When SrYAgSe3 (space group Cmcm) is calculated with BEEF-vdW, the hole eff. mass (directional harmonic avg.) is 0.453 m_0.